RPBE//rev-vdW-DF2 run on CH3CH2OH adsorbed on Ru(0001) precovered with 3.1 Me-amd per nm², 1.59 nm² cell, Me-amd: N,N'-dimethylacetamidinate (remark: the same calculation in rev-vdW-DF2 missed its lab check on clean surfaces; the clean surface's cell may differ in width; it binds differently on the clean surface) finished: change in adsorption energy from the clean surface (positive if weaker) = 0.81 eV
r2SCAN+rVV10//rev-vdW-DF2 run on CH3CH2O on Mo(110) with 2.9 preadsorbed (CH3)3CN per nm², A = 1.75 nm² (remark: the same calculation in rev-vdW-DF2 missed its lab check on clean surfaces; the clean surface's cell may differ in width) finished: change in adsorption energy from the clean surface (positive if weaker) = 0.41 eV
optB88-vdW//rev-vdW-DF2 run on CH3* on Ir(111) bearing 2.5 pre-adsorbed N,N′-dimethylacetamidinate (Me-amd) ligands per nm², 1.61 nm² cell, Me-amd: N,N'-dimethylacetamidinate (remark: the same calculation in rev-vdW-DF2 missed its lab check on clean surfaces; the clean surface's cell may differ in width) finished: change in adsorption energy from the clean surface (positive if weaker) = -0.01 eV